According to optB88-vdW//r2SCAN+rVV10, the reaction Ru(PhEt)(Et-chd) → Ru(PhEt)* + Et-chd (Ru(PhEt)(Et-chd) = (1-ethyl-1,4-cyclohexadiene)(ethylbenzene)ruthenium) on F-terminated amorphous SiO<sub>2</sub> (4.1 F nm⁻²) (A = 1.45 nm² per cell) (remark: r2SCAN+rVV10 missed its lab check on barriers; a higher saddle may lie on the way; a lower path may exist; a structure isn't fully relaxed; an unconfirmed saddle; crowded by its periodic images; one patch of a glass that a learned potential made; the slab has a lower form) has an activation barrier (from the adsorbed state) of 2.03 eV. According to transition-state theory on r2SCAN+rVV10, the reaction Ru(PhEt)(Et-chd·H)* + H2 → Ru(Et-chd·H)(H2)* + PhEt (with further changes of bonds) on β-Si3N4(0001) with 6.0 OH and 6.0 NH per nm², carrying the product of O-H* + Ru(PhEt)(Et-chd) → O-Ru(PhEt)(Et-chd·H)* (A = 1.50 nm², P = 10 Pa) (remark: not checked against measurements; a lower path may exist; from a constrained structure, not a true saddle; the ligand could probably leave far faster unaided; the slab has a lower form; with estimated vibrations) has a log10 of the prefactor of the reaction from the adsorbed state in s⁻¹ (250 °C) of 10.7 and a log10 of the rate constant of the reaction from the adsorbed state in s⁻¹ (250 °C) of 0.1. According to transition-state theory on rev-vdW-DF2//r2SCAN+rVV10, the reaction [C4H6O2]H* + RuO4 → [C4H6O2]ORuO2(OH)* at a full inhibitor layer of butanoic acid (bound by nPrCOOH → C4H7O2* + ½ H2; 6.3 per nm²) on clean Ru(0001) (A = 1.57 nm², P = 10 Pa) (remark: not checked against measurements; an unconfirmed saddle; the adsorbed precursor is ionized, so this holds only at about one per cell; with estimated vibrations) has a Arrhenius activation energy of the reaction from the adsorbed state (250 °C) of 1.30 eV and a log10 of the rate constant of the reaction from the adsorbed state in s⁻¹ (250 °C) of -1.7. According to rev-vdW-DF2//r2SCAN+rVV10, (cyclopentadienyl)tris(dimethylamido)zirconium adsorbed on a full inhibitor layer of aniline (bound by aniline → C6H6N* + ½ H2; 4.5 per nm²) on bare TiN(100) (1.78 nm² cell) (remark: not checked against measurements; its electronic state is in doubt) has a molecular adsorption energy (negative if bound) of -0.52 eV. According to transition-state theory on optB88-vdW//r2SCAN+rVV10, the reaction HfCl4 → HfCl3* + Cl* at a full inhibitor layer of aniline (bound by aniline → C6H6N* + ½ H2; 3.5 per nm²) on O-precovered W(110) (θ = 0.5 ML, threefold hollows, 2×1 structure) (A = 1.70 nm², P = 10 Pa) (remark: not checked against measurements; the product can fall back, so it assumes a further step that takes 1 s; the top may be a constrained point on the way into the layer; with estimated vibrations) has a log10 of the net rate per site in s⁻¹, ignoring competing reactions (150 °C) of -22.4, a log10 of the net rate per site in s⁻¹, ignoring competing reactions (250 °C) of -20.7 and a log10 of the net rate per site in s⁻¹, ignoring competing reactions (350 °C) of -19.5. According to transition-state theory on HSE06-D3(BJ)//r2SCAN+rVV10, the reaction Mo(CO)6 → Mo(CO)5* + CO on Si<sub>0.5</sub>Ge<sub>0.5</sub>(100) whose mixed Si-Ge dimers bear OH on Si and H on Ge, on alternating sides of the row (A = 1.22 nm², P = 10 Pa) (remark: r2SCAN+rVV10 missed its lab check on sticking probabilities; one random arrangement of the alloy) has a log10 of the net rate per site in s⁻¹, ignoring competing reactions (150 °C) of -8.6, a log10 of the net rate per site in s⁻¹, ignoring competing reactions (250 °C) of -7.0, a log10 of the net rate per site in s⁻¹, ignoring competing reactions (350 °C) of -6.0 and a log10 of the net rate per site in s⁻¹, ignoring competing reactions (450 °C) of -5.1. According to transition-state theory on r2SCAN+rVV10, the reaction C5H13O2Si* + H2O → C5H14O2Si + OH* at a full inhibitor layer of trimethoxy(propyl)silane (bound by Si(nPr)(OMe)3 → SiC5H13O2* + CH3O*; 1.3 per nm²) on bare C54-TiSi2(001) (1.57 nm² cell, gas at 10 Pa) (remark: this method missed its lab check on layers' densities and losses; the slab has a lower form) has a Arrhenius activation energy of the reaction from the adsorbed state (250 °C) of 0.61 eV, a log10 of the prefactor of the reaction from the adsorbed state in s⁻¹ (250 °C) of 12.3, a log10 of the rate constant of the reaction from the adsorbed state in s⁻¹ (250 °C) of 6.4, a log10 of the reverse rate constant in s⁻¹ (250 °C) of 5.6, a Arrhenius activation energy of desorption of the gaseous product (250 °C) of 1.40 eV and a log10 of the prefactor of desorption of the gaseous product in s⁻¹ (250 °C) of 20.7. According to ωB97M-V//r2SCAN+rVV10, the reaction O-H* + HfCp(OMe)3 → O-Hf(OMe)3* + CpH (HfCp(OMe)3 = (cyclopentadienyl)trimethoxohafnium) at a full inhibitor layer of aniline (bound by aniline + OH* → C6H6N* + H2O; 4.2 per nm²), less one molecule per cell, on amorphous HfO<sub>2</sub> with 6.7 OH/nm² (A = 1.19 nm² per cell) (remark: not checked against measurements; one patch of a glass that a learned potential made) has a reaction energy (from the separated reactants to the adsorbed products) of -1.06 eV and a reaction energy (from the separated reactants to the separated products) of -0.78 eV. According to transition-state theory on r2SCAN+rVV10, H2 adsorbed on product state of O-H* + MoO<sub>2</sub>(acac)2 → O-MoO<sub>2</sub>(acac)* + Hacac on a-Ta<sub>2</sub>O<sub>5</sub> at 4.7 OH nm⁻² (A = 1.27 nm² per cell) (remark: not checked against measurements; one patch of a glass that a learned potential made; the precursor's own reaction is doubtful; the reference surface relaxed to a lower form; the slab has a lower form) has a Arrhenius activation energy of molecular desorption (250 °C) of 0.02 eV, a log10 of the prefactor of molecular desorption in s⁻¹ (250 °C) of 13.3, a log10 of the rate constant of molecular desorption in s⁻¹ (250 °C) of 13.0, a log10 of the rate constant of molecular desorption in s⁻¹ (350 °C) of 13.0 and a log10 of the rate constant of molecular desorption in s⁻¹ (450 °C) of 13.1. According to rev-vdW-DF2//r2SCAN+rVV10, the reaction [C6H5N]H* + Hf(NMe2)4 → [C6H5N]Hf(NMe2)3* + HNMe2 (Hf(NMe2)4 = tetrakis(dimethylamido)hafnium) at a full inhibitor layer of aniline (bound by aniline → C6H6N* + ½ H2; 3.9 per nm²), less one molecule per cell, on bare Cu(100) (1.01 nm² cell) (remark: not checked against measurements) has a transition-state energy (relative to the separated reactants) of 0.39 eV, an activation barrier (from the adsorbed state) of 1.32 eV, a reaction energy (from the separated reactants to the adsorbed products) of -0.42 eV and a reaction energy (from the separated reactants to the separated products) of 0.28 eV. At the rev-vdW-DF2//r2SCAN+rVV10 level, the reaction [C6H5N]H* + InCp → [C6H5N]In* + CpH (InCp = (cyclopentadienyl)indium) at a full inhibitor layer of aniline (bound by aniline + OH* → C6H6N* + H2O; 4.5 per nm²), less one molecule per cell, on amorphous Al2O3 with 7.2 OH per nm² (1.11 nm² cell) (remark: not checked against measurements; one patch of a glass that a learned potential made; the slab has a lower form) shows a transition-state energy (relative to the separated reactants) of 1.00 eV, an activation barrier (from the adsorbed state) of 1.39 eV, a reaction energy (from the separated reactants to the adsorbed products) of 0.43 eV and a reaction energy (from the separated reactants to the separated products) of 0.87 eV. At the transition-state theory on rev-vdW-DF2//r2SCAN+rVV10 level, H2 adsorbed on hydroxylated m-ZrO<sub>2</sub>(-111) surface (bridging OH density 4.5 nm⁻²) with the adsorbed O-MoOF<sub>3</sub>* formed by O-H* + MoOF<sub>4</sub> → O-MoOF<sub>3</sub>* + HF (A = 1.33 nm², P = 10 Pa) (remark: not checked against measurements; includes a rearrangement of the surface) shows a log10 of the equilibrium fractional coverage by the intact molecule, ignoring reactions (250 °C) of -9.5. According to transition-state theory on rev-vdW-DF2//r2SCAN+rVV10, the reaction MoCl5 → MoCl4* + Cl* at a full inhibitor layer of butanal (bound by butanal → C4H7O* + ½ H2; 5.4 per nm²) on clean Pt(111) (A = 1.67 nm², P = 10 Pa) (remark: not checked against measurements; a product has no bond to the surface, and might desorb; the inhibitors move aside, over an unknown barrier; the reference layer relaxed to a lower form; with estimated vibrations) has a log10 of the reverse rate constant in s⁻¹ (400 °C) of 4.2. According to transition-state theory on optB88-vdW//r2SCAN+rVV10 (no better than guessing on published processes), the initial uptake of methoxo(methyl)bis(methylcyclopentadienyl)hafnium with no inhibitor on bare Cu(111) versus 4H-SiC(0001), with one OH on each top Si atom (precursor at 10 Pa) (remark: r2SCAN+rVV10 missed its lab check on sticking probabilities; first steps on ideal surfaces, not a film's selectivity; the limits are for a further step that takes 1 s or no time; this approach missed its lab check on selectivity; uptake on Cu(111) may be too high; uptake on hydroxylated SiC may be too low) has a lower limit of log10 of the uptake rate on Cu(111) over that on hydroxylated SiC (150 °C) of 0.7, a lower limit of log10 of the uptake rate on Cu(111) over that on hydroxylated SiC (250 °C) of 0.8, a lower limit of log10 of the uptake rate on Cu(111) over that on hydroxylated SiC (350 °C) of 0.8, a upper limit of log10 of the uptake rate on Cu(111) over that on hydroxylated SiC (150 °C) of 8.9, a upper limit of log10 of the uptake rate on Cu(111) over that on hydroxylated SiC (250 °C) of 7.4 and a upper limit of log10 of the uptake rate on Cu(111) over that on hydroxylated SiC (350 °C) of 6.4. According to r2SCAN+rVV10, H2 adsorbed on Si(100)-(2×1), with one H on each dimer atom, carrying the product of Ru(PhEt)(Et-chd) → Ru(PhEt)* + Et-chd (A = 1.18 nm² per cell) (remark: not checked against measurements; the precursor's own reaction is doubtful) has a molecular adsorption energy (negative if bound) of -0.08 eV. According to r2SCAN+rVV10, MoO2Br2 adsorbed on amorphous-like RuO<sub>2</sub> layer on Ru(0001) with 3.8 surface OH per nm² (modelling Ru's native oxide) (A = 1.57 nm² per cell) (remark: includes a change of the surface's moments; one patch of a glass that a learned potential made; the adsorbed molecule has a nearly broken bond) has a shortest distance from the molecule's Mo to the surface's O of 1.93 Å, a shortest distance from the molecule's Br to the surface's Ru of 2.49 Å, a shortest distance from the molecule's O to the surface's Ru of 1.99 Å, an elongation of the molecule's most stretched Mo-Br bond on adsorption of 21 % and a net Bader charge of the adsorbed molecule of -0.03 e. At the r2SCAN+rVV10 level, the reaction MoCl5 → MoCl3* + Cl* + Cl* (in which further bonds part too) on hydroxylated wurtzite ZnO(0001), with 5.6 bridging OH per nm² (1.08 nm² cell) (remark: this method missed its lab check on barriers; a lower path may exist; includes a rearrangement of the surface; other bonds change too; the polar slab has an unscreened field) shows an activation barrier (from the adsorbed state) of 0.53 eV. At the transition-state theory on rev-vdW-DF2//r2SCAN+rVV10 level, the reaction Hf(NMe2)4 → C8H23HfN4* + H* (by C-H scission, on the surface's metal atoms; Hf(NMe2)4 = tetrakis(dimethylamido)hafnium) at a full inhibitor layer of aniline (bound by aniline → C6H6N* + ½ H2; 3.9 per nm²), less one molecule per cell, on O-precovered Mo(110) (θ = 0.5 ML, threefold hollows, 2×1 structure) (A = 1.82 nm², P = 10 Pa) (remark: not checked against measurements; assumes that the H is carried off; with estimated vibrations) shows a log10 of the net rate per site in s⁻¹, ignoring competing reactions (150 °C) of -6.8, a log10 of the net rate per site in s⁻¹, ignoring competing reactions (250 °C) of -6.9 and a log10 of the net rate per site in s⁻¹, ignoring competing reactions (350 °C) of -7.0.